formula & symmetry & theory & remark & mixing enthalpy with respect to Pm$\bar{3}$m CoV and Pm$\bar{3}$m CoHf [meV per atom] \\
\hline
Co4HfV3 & Im-3m & PBEsol+SOC & doubtful: it includes the strain energy of another functional's geometry & 59.61 \\
Co$_{2}$HfV & No. 123 & PBEsol+SOC & doubtful: it includes the strain energy of another functional's geometry & 66.65 \\